DFT results

Formula & System & Functional & Remark & Result \\
\hline
reaction 11/3 TiSi2(s) + Ti(N(CH3)2)4(g) → 22/3 SiC(s) + 2/3 TiC(s) + 4 TiN(s) + 12 H2(g) & - & r2SCAN+rVV10//rev-vdW-DF2 & this method missed its lab check, putting depositions too far uphill & electronic reaction energy -9.59 eV; reaction free energy with each gas at 1 bar (200 °C) -17.41 eV; reaction free energy with each gas at 1 bar (300 °C) -18.49 eV; reaction free energy with each gas at 1 bar (400 °C) -19.60 eV \\
an isolated pair of neutral Sc and La atoms & lowest electronic state found, head-on collision, by centre-of-mass energy & scalar-relativistic MP2 & not checked against measurements & distance of closest approach (at 3000 eV) 0.4292 Å \\
hydrogenated a-SiCN containing 39 atom % H (Si36N22C28H54 supercell) & reaction Si-N + H2S → Si-SH + H-N of one molecule with one Si-N bond, at one 1.81 Å bond picked as typical, with the attacked Si bonded to 1 H, 1 N and 2 C, and the leaving N to 3 Si at angles of 109° and 123° to the bond, before the molecule comes & r2SCAN+rVV10 & the glass is a bond-switching model & Bader charge of the attacked Si 2.77 e; Bader charge of the leaving N -2.29 e \\
SiH3SiH2 adsorbed on Si-terminated ZrSi2(021) (axes c < a < b) & - & rev-vdW-DF2 & - & shortest bond from adsorbate Si to surface Si 2.33 Å; shortest bond from adsorbate Si to surface Zr 2.93 Å; shortest bond from adsorbate H to surface Zr 2.09 Å; longest Si-H bond length within the adsorbate 1.57 Å; Si-Si bond length within the adsorbate 2.37 Å \\
a-InGaZnO4 & In atom (bonded to 4 O and 1 H; to 4 O without the defect; 2.15 Å from the defect) at interstitial H (charge -1; as H on metal; nearest metals Zn at 1.6 Å, In at 2.1 Å, Zn at 2.8 Å, In at 3.0 Å and Ga at 3.3 Å) & DFT-r2SCAN & such values missed their lab check, which had only other elements; a learned potential made the glass; usually not the lowest form at this charge & quadrupole coupling C_Q of ¹¹⁵In -111 MHz; field-gradient asymmetry η 0.68 \\
dication [Hf(SO4)(H2O)7]²⁺ in water & square antiprismatic, singlet, ligand bound by 1 sulfuryl O; ligand, in any protonation state: sulfate & ωB97M-V/SMD//B3LYP-D4 with 12 explicit outer waters & - & total intrinsic atomic orbital charge on the outer waters 0.79 e \\
face-centered cubic iridium & (V_Ir + Cu_Ir) complex, at the global minimum of its migration energy profile & DFT-r2SCAN & a rival form or path lies close; the same calculation in PBEsol missed its lab check & relaxation volume -6.9 Å³ \\
one Ag atom on free-standing graphene with a divacancy whose 4 rim atoms are replaced by O & - & rev-vdW-DF2 on r2SCAN+rVV10 geometries & the same calculation in r2SCAN+rVV10 missed its lab check & binding energy (at its deepest site, against the free atom, positive if bound) 0.15 eV; energy relative to the free atom (at the transition state for passing through) 1.88 eV; energy relative to an adatom on the pristine sheet (at its deepest site) 0.02 eV; energy relative to an adatom on the pristine sheet (at the transition state for passing through) 2.04 eV \\